TiW₂ [Fd3̄m] by GGA-PBEsol -> λ 0.225, electronic mean free path ℓ at 300 K 14.73 nm
Ag₂CuSn [Imm2] by r2SCAN meta-GGA -> λ 0.375, electronic mean free path ℓ at 300 K 12.82 nm
TaWMo2As4 [Amm2], on the lattice of TaWMo2P4 by r2SCAN meta-GGA -> λ 0.226, electronic mean free path ℓ at 300 K 10.39 nm
ZrSn₂ [Fddd] by r2SCAN meta-GGA -> λ 0.289, electronic mean free path ℓ at 300 K 12.52 nm
L12 VIr₃ by r2SCAN meta-GGA -> λ 0.289, electronic mean free path ℓ at 300 K 11.57 nm
Nb₃Al₅ [Cmmm] by r2SCAN meta-GGA -> λ 0.347, electronic mean free path ℓ at 300 K 8.784 nm
Cd₂Y [Fd3̄m] by r2SCAN meta-GGA -> λ 0.535, electronic mean free path ℓ at 300 K 3.739 nm
Zr₂NbC₂ [C2/c] by GGA-PBEsol -> λ 0.325, electronic mean free path ℓ at 300 K 7.102 nm
CdAlB4 [Immm], on the lattice of MgAlB4 by r2SCAN meta-GGA -> λ 0.320, electronic mean free path ℓ at 300 K 30.44 nm
ordered IrAl₀.₅Ga₀.₅ [Fm3̄m], on the lattice of Ir2ZnGa by GGA-PBEsol -> λ 0.164, electronic mean free path ℓ at 300 K 34.87 nm
LaGaAl [C2/m] by r2SCAN meta-GGA -> λ 0.433, electronic mean free path ℓ at 300 K 4.787 nm
Mo3W5 [C2], on the lattice of Nb3W5 by GGA-PBEsol -> λ 0.335, electronic mean free path ℓ at 300 K 13.88 nm
Cu4Al [C2/m] by r2SCAN meta-GGA -> λ 0.250, electronic mean free path ℓ at 300 K 20.67 nm
MgScB₄ [Pmmm], 1 + 1 superlattice by GGA-PBEsol -> λ 0.287, electronic mean free path ℓ at 300 K 17.66 nm
La₃AlO [Pm3̄m] by r2SCAN meta-GGA -> λ 0.294, electronic mean free path ℓ at 300 K 8.468 nm
TiZr₂Pt [Ama2] by r2SCAN meta-GGA -> λ 0.925, electronic mean free path ℓ at 300 K 1.520 nm